{"formula": "conversion of Co(CH3N(CH3)CH2CHN(CH3)CH3)Cl2* to CoCl2* plus CH3N(CH3)CH2CHN(CH3)CH3* on the CoSi2(111) slab terminated by silicon", "xc": "rev-vdW-DF2", "remark": "this method missed its lab check; a bond is so stretched that an adsorbate may be little more than its pieces; the barrier may be far too high, as the path may not begin at the reactant's lowest pose; no saddle was found on the path", "barrier along the proposed path, relative to the adsorbed reactant [eV]": 0.68}
{"formula": "elementary step IrH(PF3)4* → IrH(PF3)3* + PF3* on Si-terminated IrSi(011) (b < a < c setting)", "xc": "r2SCAN+rVV10//rev-vdW-DF2", "remark": "the same calculation in rev-vdW-DF2 missed its lab check; no saddle, as the path falls straight to the products", "barrier along the proposed path, relative to the adsorbed reactant [eV]": 0.38, "energy of the highest point on the proposed path relative to the gas-phase reactant [eV]": -0.87}
{"formula": "dissociation of adsorbed AlHCl into adsorbed AlCl and H on W(110)", "xc": "rev-vdW-DF2", "remark": "this method missed its lab check; no saddle, as the path falls straight to the products", "barrier along the proposed path, relative to the adsorbed reactant [eV]": 0.04}
{"formula": "reaction Ni(CO)4* → Ni(CO)3* + CO* on Al/Ni-terminated NiAl(110) precovered with 2.1 C2H5 per nm²", "case": "slab area 0.94 × 10⁻¹⁴ cm² per cell", "xc": "RPBE//rev-vdW-DF2", "remark": "an adsorbed state may be short-lived; no saddle was found on the path; the top lies below the separated reactants or products", "barrier along the proposed path, relative to the adsorbed reactant [eV]": -0.01}
{"formula": "reaction Al(C2H5)(hfac)* → Al(C2H5)* + hfac* on Al-terminated θ-CuAl2(001)", "case": "hfac: hexafluoroacetylacetonate", "xc": "RPBE//rev-vdW-DF2", "remark": "no saddle was found on the path", "barrier along the proposed path, relative to the adsorbed reactant [eV]": 1.15}
{"formula": "Ti(NH)F* → Ti(HF)N* on N/Ti-terminated TiN(100)", "xc": "rev-vdW-DF2", "remark": "this method missed its lab check; probably too high; no saddle, and the path may rise further; a reactant or product has no intact minimum", "barrier along the proposed path, relative to the adsorbed reactant [eV]": 2.77}
{"formula": "NiF* -> Ni* + F* on Ni/Si-terminated NiSi (111)", "xc": "optB88-vdW//rev-vdW-DF2", "remark": "the same calculation in rev-vdW-DF2 missed its lab check; a bond is so stretched that an adsorbate may be little more than its pieces; no saddle was found on the path", "barrier along the proposed path, relative to the adsorbed reactant [eV]": 0.00}
{"formula": "decomposition of ScCl2* to ScCl* and Cl* on the Sc/Si-terminated (010) surface of ScSi indexed with c < a < b", "xc": "r2SCAN+rVV10//rev-vdW-DF2", "remark": "the same calculation in rev-vdW-DF2 missed its lab check; the program warned about an electronic state; no saddle was found on the path", "barrier along the proposed path, relative to the adsorbed reactant [eV]": 0.99}
{"formula": "elementary step AlH2* → AlH* + H* on the Al-terminated (110) surface of γ-TiAl", "xc": "RPBE//rev-vdW-DF2", "remark": "no saddle was found on the path", "barrier along the proposed path, relative to the adsorbed reactant [eV]": 0.12}
{"formula": "SiHBr2* → SiBr2* + H* on the Si-terminated (10-11) surface of hexagonal MoSi2", "xc": "RPBE//rev-vdW-DF2", "remark": "the surface itself rearranges; no saddle, as the path falls straight to the products; the top lies below the separated reactants or products", "barrier along the proposed path, relative to the adsorbed reactant [eV]": -0.20}
{"formula": "breakdown of Al(CH3)Cl already adsorbed on Al/Ir-terminated IrAl(110) into AlCl* and CH3*", "xc": "rev-vdW-DF2", "remark": "this method missed its lab check; no saddle was found on the path", "barrier along the proposed path, relative to the adsorbed reactant [eV]": 0.36}
{"formula": "reaction AlH2(Me-amd)* → AlH(Me-amd)* + H* on Rh(111)", "case": "Me-amd: N,N'-dimethylacetamidinate", "xc": "rev-vdW-DF2", "remark": "this method missed its lab check; a bond is so stretched that an adsorbate may be little more than its pieces; the path may not begin at the reactant's pose; no saddle was found on the path", "barrier along the proposed path, relative to the adsorbed reactant [eV]": 0.00}
{"formula": "O2* dissociation to 2 O* on C2H5/Ru(0001) at a coverage of 2.9 C2H5/nm²", "case": "slab area 1.02 × 10⁻¹⁴ cm² per cell", "xc": "RPBE//rev-vdW-DF2", "remark": "an adsorbed state may be short-lived; it may split as it lands; the layer rearranges into a higher form than its reference, and a lower one may exist; the search may have missed a lower arrangement of the layer; no saddle, as the path falls straight to the products", "barrier along the proposed path, relative to the adsorbed reactant [eV]": 0.26}
{"formula": "the reaction Ru(Cp)* → Ru* + (Cp)* on Al-terminated RuAl(100)", "xc": "RPBE//rev-vdW-DF2", "remark": "no saddle, and the path may rise further", "barrier along the proposed path, relative to the adsorbed reactant [eV]": 1.42}
{"formula": "elementary step Ta(N(CH3)2)_ad → Ta_ad + N(CH3)2_ad on aluminum-terminated Al3Ta(110)", "xc": "RPBE//rev-vdW-DF2", "remark": "no saddle was found on the path", "barrier along the proposed path, relative to the adsorbed reactant [eV]": 1.01}
{"formula": "elementary step BHOC(CH3)(CHC(CH3)(O))* → BOC(CH3)(CHC(CH3)(O))* + H* over the Ir(111) slab", "xc": "optB88-vdW//rev-vdW-DF2", "remark": "the same calculation in rev-vdW-DF2 missed its lab check; no saddle, as the path falls straight to the products", "barrier along the proposed path, relative to the adsorbed reactant [eV]": 0.34}
{"formula": "reaction Ru(Me-amd)2(CO)2* → Ru(CH3NC(CH3)NCH2)(Me-amd)(CO)2* + H* on Ru/Si-terminated CsCl-type RuSi(110)", "case": "Me-amd: N,N'-dimethylacetamidinate", "xc": "optB88-vdW//rev-vdW-DF2", "remark": "the same calculation in rev-vdW-DF2 missed its lab check; no saddle, and the path may rise further", "barrier along the proposed path, relative to the adsorbed reactant [eV]": 0.59, "energy of the highest point on the proposed path relative to the gas-phase reactant [eV]": -0.52}
{"formula": "loss of one H atom from adsorbed SiH2Cl2 to the surface, forming SiHCl2* and H*, on Si-terminated TiSi2 (C54) (111)", "xc": "r2SCAN+rVV10//rev-vdW-DF2", "remark": "the same calculation in rev-vdW-DF2 missed its lab check; no saddle, as the path falls straight to the products; the top lies below the separated reactants or products", "barrier along the proposed path, relative to the adsorbed reactant [eV]": -0.06, "energy of the highest point on the proposed path relative to the gas-phase reactant [eV]": -0.53}
{"formula": "SiHOC(CH3)(CHC(CH3)(O))* → acac* + SiH* on Mo(111)", "case": "acac: acetylacetonate", "xc": "optB88-vdW//rev-vdW-DF2", "remark": "the same calculation in rev-vdW-DF2 missed its lab check; the barrier may be far too high, as the path may not begin at the reactant's lowest pose; no saddle, as the path falls straight to the products", "barrier along the proposed path, relative to the adsorbed reactant [eV]": 0.43}
{"formula": "dissociation of adsorbed Al(CH3)Cl2 into adsorbed Al(CH3)Cl and Cl on the Al/Rh-terminated RhAl(110) surface", "xc": "optB88-vdW//rev-vdW-DF2", "remark": "the same calculation in rev-vdW-DF2 missed its lab check; no saddle was found on the path", "barrier along the proposed path, relative to the adsorbed reactant [eV]": 0.03, "energy of the highest point on the proposed path relative to the gas-phase reactant [eV]": -1.77}
{"formula": "Ta(HF)(NH)F4* decomposition to Ta(NH)F4* and HF* over the N-terminated (10-11) facet of epsilon-TaN", "xc": "r2SCAN+rVV10//rev-vdW-DF2", "remark": "the same calculation in rev-vdW-DF2 missed its lab check; a bond is so stretched that an adsorbate may be little more than its pieces; freeing the products takes more than this barrier; no saddle was found on the path; a reactant or product has no intact minimum", "barrier along the proposed path, relative to the adsorbed reactant [eV]": 0.10}
{"formula": "SiBr2I2_ads → SiBrI2_ads + Br_ads on silicon-terminated Mo3Si(110)", "xc": "r2SCAN+rVV10//rev-vdW-DF2", "remark": "the same calculation in rev-vdW-DF2 missed its lab check; no saddle, and the path may rise further", "barrier along the proposed path, relative to the adsorbed reactant [eV]": 0.25, "energy of the highest point on the proposed path relative to the gas-phase reactant [eV]": -1.98}
{"formula": "the reaction Ni(acac)2* → Ni(acac)* + acac* on Ni(111)", "case": "acac: acetylacetonate", "xc": "r2SCAN+rVV10//rev-vdW-DF2", "remark": "the same calculation in rev-vdW-DF2 missed its lab check; its magnetic state may differ from rev-vdW-DF2's; close to its periodic image, so may depend on the cell's size; no saddle, and the path may rise further", "barrier along the proposed path, relative to the adsorbed reactant [eV]": 0.39}
{"formula": "dissociation of adsorbed AlCl2F into adsorbed AlCl2 and F on the Al/Co-terminated CoAl(110) surface", "xc": "rev-vdW-DF2", "remark": "this method missed its lab check; no saddle was found on the path; the top lies below the separated reactants or products", "barrier along the proposed path, relative to the adsorbed reactant [eV]": 0.60, "energy of the highest point on the proposed path relative to the gas-phase reactant [eV]": -1.44}